Formula, Space group, expt., Theory, Result
strontium zirconate, "Imma, orthorhombic", SrZrO3 (Pnma): formation enthalpy = -1778.2 kJ/mol (298 K), r2SCAN+U, formation energy -3.68 eV/atom
BiCmBr6, "P21/m, monoclinic", -, r2SCAN+rVV10, density 6.59 g/cm³; energy above competing phases 9 meV/atom; cohesive energy 3.37 eV/atom